Crystal & Case & Method & Remark & Result \\
\hline
SiC (polytype 4H, P63mc) with 7.6×10²⁰ cm⁻³ of B impurities at 1.56% occupancy of the Si sublattice & periodically repeated neutral dopants, h site coordinated by 4 C, r2SCAN lattice constants of the pristine host, site symmetry 3m, no SOC & TASK on r²SCAN geometries & not checked against measurements; another form is close in energy, and other methods may prefer it & valence band maximum relative to the Fermi level in the undoped crystal with the same hole density and a uniform neutralising background 0.138 eV \\
2H-WS2 (P63/mmc) with a substitutional Nb_W density of 5.7×10²⁰ cm⁻³ (3.12% of the W sublattice) & non-SOC calculation, bulk layered phase, ordered array of charge-neutral dopants, undoped lattice constants from r2SCAN+rVV10 & TASK on r²SCAN+rVV10 geometries & not checked against measurements & valence band maximum relative to the Fermi level in the undoped crystal with the same hole density and a uniform neutralising background 0.371 eV \\
magnesium-doped InP (F-43m) with a dopant concentration of 3.1×10²⁰ atoms/cm³ (1.56% of the indium replaced) & neutral dopants in a periodic supercell, lattice constants fixed at the undoped r2SCAN+rVV10 values, without SOC & TASK on r²SCAN geometries & not checked against measurements & VBM position above E_F 0.113 eV; ε_c − ε_F 1.944 eV \\
heavily silicon-doped InP (F-43m, 1.2×10²¹ dopant atoms/cm³ on 6.25% of the phosphorus sites) & neutral dopants in a periodic supercell, lattice constants fixed at the undoped r2SCAN+rVV10 values, without SOC & TASK on r²SCAN geometries & not checked against measurements & VBM position above E_F 0.234 eV; ε_c − ε_F 1.966 eV \\